First-principles data

Task: estimate the r²SCAN result for Clᵢ migration in Mo₂C in Pbcn, orthorhombic (remark: not checked against measurements; the lowest interstitial has a host atom off its site, which may take a high barrier to reach; in the undisturbed crystal it would dissolve less, bind to vacancies more strongly and perhaps move faster; the small cell strains the saddle, raising its energy; reaching this path from the most stable site may cost more).
Answer: migration barrier for diffusion within the (010) plane (without zero-point energy) 2.23 eV and migration barrier for diffusion within the (010) plane (with zero-point energy) 2.21 eV

Q: What does RPBE on rescaled r²SCAN geometries give for Bᵢ migration in ZrSi₂ in Cmcm, orthorhombic (in its equilibrium configuration B kicks out a host Si atom and occupies its site) (remark: not checked against measurements; an unconverged hop may be higher)?
A: The migration barrier for diffusion within the (010) plane (without zero-point energy) is 1.07 eV and the migration barrier for diffusion within the (010) plane (with zero-point energy from r2SCAN) is 1.06 eV.